{"compound": "RuO2", "space_group": "I41/amd", "method": "DFT (r2SCAN)", "bulk modulus K [GPa]": 197, "expt.": "RuO2 (phase not stated): bulk modulus 270 GPa (isothermal)"}
{"compound": "ZrVW", "space_group": "Imma", "method": "DFT (r2SCAN)", "remark": "the magnetic order is undecided", "total magnetic moment per atom [μ_B/atom]": 0.00}
{"compound": "Si₂BAs", "space_group": "I4̄2d, No. 122", "method": "r²SCAN+rVV10 with the gap of HSE06, with independent particles", "extinction coefficient k of the film at 193 nm": 3.27, "refractive index n of the film at 193 nm": 2.02}
{"compound": "Ti3TlN", "space_group": "Pm-3m", "system": "(310) surface", "method": "DFT-PBEsol", "vacuum work function [eV]": 3.65}
{"compound": "CaCu5-type YNi₅", "system": "(101̄1) surface", "method": "DFT (r2SCAN)", "specific surface energy [J/m²]": 2.18}
{"compound": "Na2ZnSnS4", "space_group": "I-4", "system": "(100) surface", "method": "DFT (r2SCAN)", "specific surface energy [J/m²]": 0.42}
{"compound": "Pd2SeS", "space_group": "P-4m2", "method": "r²SCAN+rVV10", "total magnetic moment per atom [μ_B/atom]": 0.00}
{"compound": "LiHo₄Al₃", "space_group": "I4/mmm, No. 139", "method": "DFT (r2SCAN)", "r2SCAN square-wire resistivity ρ (w = 8 nm, T = 300 K, any SOC correction included) [uOhm cm]": 65.4, "electron transport relaxation time τ_tr at 300 K (Drude model, r2SCAN, incl. any SOC correction) [fs]": 19.0, "Ziman resistivity ρ_e-ph at T = 77 K (r²SCAN plus SOC correction, if any) [uOhm cm]": 11.26, "plasma energy ħω_p calculated with r2SCAN, including any SOC shift [eV]": 2.05, "(1/ρ)(dρ/dT) of the phonon-limited resistivity at 300 K in r2SCAN with any SOC correction [% per K]": 0.358, "ratio of the largest to the smallest principal resistivity": 2.07}